When the gas-phase protolysis Pt(CH3)2(cod) + CH3OH → Pt(CH3O)(CH3)(cod) + CH4 (cod: 1,5-cyclooctadiene) is calculated with PBE0-D3(BJ)//ωB97X-D3(BJ) (remark: the same calculation in ωB97M-V missed its lab check on activation energies), the singlet TS enthalpy relative to isolated reactants (T = 298 K) is 115.5 kJ/mol.
We ran CCSD(T)//ωB97X-D3(BJ) on the gas-phase reaction between TiF₄ and CH₃ yielding TiF₃ and CH₃F by abstraction (remark: the same calculation in ωB97M-V missed its lab check on activation energies; its basis overbinds saddles with such heavy atoms, so the barrier is probably too low) and found that its enthalpy of activation at 298 K (doublet pathway, from separated reactants) is 147.0 kJ/mol.
We ran ωB97M(2)//PBE0-D3(BJ) on the gas-phase reaction InCl2(NiPr2) → InHCl2 + iPrN=CMe2 (remark: not checked against measurements) and found that its one-step activation enthalpy at 298 K is 137.7 kJ/mol.
We ran CCSD(T)//ωB97X-D3(BJ) on the gas-phase protolysis Ga(CH3)3 + HCl → Ga(CH3)2Cl + CH4 (remark: the same calculation in ωB97M-V missed its lab check on activation energies; its basis overbinds saddles with such heavy atoms, so the barrier is probably too low) and found that its singlet TS enthalpy relative to isolated reactants (T = 298 K) is 20.1 kJ/mol.